lithium beryllium aluminum oxide LiBe2AlO4 in R-3m, no. 166 / AFQMC on cohesion (against r2SCAN) / cohesive energy correction ΔE_coh from AFQMC: -0.03 eV atom⁻¹
silver scandium sulfide AgScS2 in C2, no. 5 / AFQMC on cohesion (against r2SCAN) / cohesive energy correction ΔE_coh from AFQMC: -0.01 eV atom⁻¹
LiB2CN in Pnma / AFQMC on cohesion (against r2SCAN) / cohesive energy correction ΔE_coh from AFQMC: -0.04 eV atom⁻¹
chalcopyrite zinc tin phosphide / AFQMC on cohesion (against r2SCAN) / cohesive energy correction ΔE_coh from AFQMC: 0.07 eV atom⁻¹
ordered K0.5Li0.5O in Cmme, no. 67 / AFQMC on cohesion (against r2SCAN) / cohesive energy correction ΔE_coh from AFQMC: 0.01 eV atom⁻¹
NaCl (sodium chloride) / AFQMC on cohesion (against r2SCAN+rVV10) / cohesive energy correction ΔE_coh from AFQMC: 0.01 eV atom⁻¹
AlB4O6N in F-43m / AFQMC on cohesion (against r2SCAN) / cohesive energy correction ΔE_coh from AFQMC: -0.02 eV atom⁻¹
Be2SiO4 (beryllium silicate) in I-42d, no. 122 / AFQMC on cohesion (against r2SCAN) / cohesive energy correction ΔE_coh from AFQMC: -0.04 eV atom⁻¹
Li3MgBe2P3 in I4mm / AFQMC on cohesion (against r2SCAN) / cohesive energy correction ΔE_coh from AFQMC: 0.00 eV atom⁻¹
SrCaS2 in I41/amd / AFQMC on cohesion (against r2SCAN) / cohesive energy correction ΔE_coh from AFQMC: -0.06 eV atom⁻¹
lithium mercury oxide LiHgO in I4/mmm, no. 139 / AFQMC on cohesion (against r2SCAN) / cohesive energy correction ΔE_coh from AFQMC: -0.01 eV atom⁻¹
CsSbO2 in C2/c, no. 15 / AFQMC on cohesion (against r2SCAN) / cohesive energy correction ΔE_coh from AFQMC: 0.04 eV atom⁻¹
ZnScGaZrN4 in R3m, no. 160 / AFQMC on cohesion (against r2SCAN) / cohesive energy correction ΔE_coh from AFQMC: 0.06 eV atom⁻¹
Ba2SrSeO6 in Fm-3m / AFQMC on cohesion (against r2SCAN) / cohesive energy correction ΔE_coh from AFQMC: -0.02 eV atom⁻¹
P2ON2F2 in Fdd2, no. 43 / AFQMC on cohesion (against r2SCAN) / cohesive energy correction ΔE_coh from AFQMC: -0.03 eV atom⁻¹
CuBS2 in I-42d / AFQMC on cohesion (against r2SCAN) / cohesive energy correction ΔE_coh from AFQMC: -0.01 eV atom⁻¹
beryllium aluminum nitride Be3AlN3 in P63/mmc, no. 194 / AFQMC on cohesion (against r2SCAN) / cohesive energy correction ΔE_coh from AFQMC: -0.07 eV atom⁻¹
AuGeP in Cc / AFQMC on cohesion (against r2SCAN+rVV10) / cohesive energy correction ΔE_coh from AFQMC: -0.18 eV atom⁻¹
SrZrNSF in P4/nmm / AFQMC on cohesion (against r2SCAN) / cohesive energy correction ΔE_coh from AFQMC: 0.07 eV atom⁻¹
MgBe(SeO4)2 in P-4, no. 81 / AFQMC on cohesion (against r2SCAN) / cohesive energy correction ΔE_coh from AFQMC: -0.03 eV atom⁻¹
stannite Cu2HgSiTe4 in I-42m / AFQMC on cohesion (against r2SCAN+rVV10) / cohesive energy correction ΔE_coh from AFQMC: -0.18 eV atom⁻¹
wurtzite beryllium sulfide in P63mc, no. 186 / AFQMC on cohesion (against r2SCAN) / cohesive energy correction ΔE_coh from AFQMC: -0.01 eV atom⁻¹
chalcopyrite BeCN2 in I-42d, no. 122 / AFQMC on cohesion (against r2SCAN) / cohesive energy correction ΔE_coh from AFQMC: -0.03 eV atom⁻¹
LiBC (lithium borocarbide) in P63/mmc, no. 194 / AFQMC on cohesion (against r2SCAN) / cohesive energy correction ΔE_coh from AFQMC: -0.09 eV atom⁻¹
cesium indium oxide CsInO2 in I-42d, no. 122 / AFQMC on cohesion (against r2SCAN) / cohesive energy correction ΔE_coh from AFQMC: 0.05 eV atom⁻¹
rock-salt barium oxide in Fm-3m, no. 225 / AFQMC on cohesion (against r2SCAN) / cohesive energy correction ΔE_coh from AFQMC: -0.09 eV atom⁻¹
Cu2ZnSiSeS3 in Cm, no. 8 / AFQMC on cohesion (against r2SCAN) / cohesive energy correction ΔE_coh from AFQMC: 0.01 eV atom⁻¹
aluminum bismuth arsenide Al2BiAs in I-42d, no. 122 / AFQMC on cohesion (against r2SCAN+rVV10) / cohesive energy correction ΔE_coh from AFQMC: -0.06 eV atom⁻¹
NaLi5S3 in Imm2 / AFQMC on cohesion (against r2SCAN+rVV10) / cohesive energy correction ΔE_coh from AFQMC: 0.02 eV atom⁻¹
ordered Cd0.5Zn0.5O in P-4m2, no. 115 / AFQMC on cohesion (against r2SCAN) / cohesive energy correction ΔE_coh from AFQMC: -0.03 eV atom⁻¹
ordered Hg0.5Zn0.5O in R-3m, no. 166 / AFQMC on cohesion (against r2SCAN) / cohesive energy correction ΔE_coh from AFQMC: -0.04 eV atom⁻¹
Ag2BeSiO4 in I-4 / AFQMC on cohesion (against r2SCAN) / cohesive energy correction ΔE_coh from AFQMC: -0.03 eV atom⁻¹